At the optB88-vdW//rev-vdW-DF2 level, the reaction Ni(CH2CHCH2)(Cp)* → Ni(Cp)* + CH2CHCH2* on Al/Ni-terminated NiAl(110) precovered with 12.8 Al per nm² (slab area 0.94 × 10⁻¹⁴ cm² per cell) (remark: the same calculation in rev-vdW-DF2 missed its lab check on clean surfaces' barriers; the barrier may be far too high, as the path may not begin at the reactant's lowest pose; the surface itself rearranges; it binds differently on the clean surface; the clean surface's value is doubtful) shows a change in transition-state energy from the clean surface, with both energies relative to the gas of -1.19 eV.

According to optB88-vdW//rev-vdW-DF2, N2O* → NO* + N* on Ru(0001) precovered with 1.3 cod nm⁻² (1.59 nm² cell, cod: 1,5-cyclooctadiene) (remark: the same calculation in rev-vdW-DF2 missed its lab check on clean surfaces' barriers; the clean surface's value is doubtful; the clean surface's cell may differ in width) has a change in transition-state energy from the clean surface, with both energies relative to the gas of -0.17 eV.

According to rev-vdW-DF2, cleavage of SiCl4* into SiCl3* + Cl* on a Mo3Si(110) slab terminated by Si and pre-covered by 3.0 CO per nm² (slab area 1.35 × 10⁻¹⁴ cm² per cell) (remark: this method missed its lab check on clean surfaces' barriers; DFT didn't follow the whole path; the clean surface's value is doubtful) has a change in transition-state energy from the clean surface, with both energies relative to the gas of 0.04 eV.

According to r2SCAN+rVV10//rev-vdW-DF2, the reaction Ir(C2H4)2(acac)* → Ir(C2H4)2* + acac* on Ir(111) precovered with 15.5 Zn per nm² (1.61 nm² cell, acac: acetylacetonate) (remark: the same calculation in rev-vdW-DF2 missed its lab check on clean surfaces' barriers; the barrier may be far too high, as the path may not begin at the reactant's lowest pose; the saddle is mainly another motion than the bond's breaking; it binds differently on the clean surface) has a change in transition-state energy from the clean surface, with both energies relative to the gas of 1.92 eV.

According to RPBE//rev-vdW-DF2, the reaction CH3CH(CH3)OH* → CH3CH(CH2)OH* + H* on Rh(111) precovered with 1.3 hfac per nm² (1.57 nm² cell, hfac: hexafluoroacetylacetonate) (remark: the clean surface's cell may differ in width) has a change in transition-state energy from the clean surface, with both energies relative to the gas of -0.36 eV.

According to r2SCAN+rVV10//rev-vdW-DF2, the reaction Mo(N(CH3)2)4* → Mo(CH3NCH2)(N(CH3)2)3* + H* on Si-terminated tetragonal MoSi2(112) precovered with 3.6 N(CH3)2 per nm² (1.65 nm² cell) (remark: the same calculation in rev-vdW-DF2 missed its lab check on clean surfaces' barriers; the clean surface was searched harder than the layer; it binds differently on the clean surface) has a change in transition-state energy from the clean surface, with both energies relative to the gas of 2.43 eV.

According to rev-vdW-DF2, the reaction SiH3Cl* → SiH3* + Cl* on Ni/Si-terminated NiSi(111) precovered with 1.9 (Cp) per nm² (1.54 nm² cell) (remark: this method missed its lab check on clean surfaces' barriers; the clean surface was searched harder than the layer; it binds differently on the clean surface; the clean surface's cell may differ in width) has a change in transition-state energy from the clean surface, with both energies relative to the gas of -0.49 eV.

At the rev-vdW-DF2 level, ligand loss from adsorbed Mo(N(CH3)2)4 to adsorbed Mo(N(CH3)2)3 plus adsorbed N(CH3)2 on the (110) face of molybdenum precovered with 14.3 Zn per nm² (slab area 1.75 × 10⁻¹⁴ cm² per cell) (remark: this method missed its lab check on clean surfaces' barriers; DFT didn't follow the whole path; it binds differently on the clean surface) shows a change in transition-state energy from the clean surface, with both energies relative to the gas of 3.92 eV.